DFT results

Formula  Space group  System  Method  Result
4H-SiC  P63mc  Os on Si's site, 4H polytype, charge +1, spin 1/2, on the quasi-cubic site of Si, about Cs symmetry  hybrid DFT (HSE06)  total spin population on the C atoms 0.18 electrons; total spin population on the Os atoms 0.67 electrons; total spin population on the Si atoms 0.15 electrons
diamond (C)  -  nickel substitutional, q = +1, S = 1/2, approximately C_2v symmetry  hybrid DFT (HSE06)  total spin population on the C atoms 0.71 electrons; total spin population on the Ni atoms 0.29 electrons
monoclinic ZrO₂  P2₁/c, monoclinic  substitutional carbon impurity at the oxygen site complexed with a substitutional nitrogen impurity at the oxygen site, q = +2, S = 1/2, 3-fold and 3-fold coordinated O sites with mean Zr–O distances of 2.09 and 2.09 Å, approximate C1 symmetry  PBEsol on HSE06 geometries  total spin population on the C atoms 0.34 electrons; total spin population on the N atoms 0.19 electrons; total spin population on the O atoms 0.17 electrons; total spin population on the Zr atoms 0.30 electrons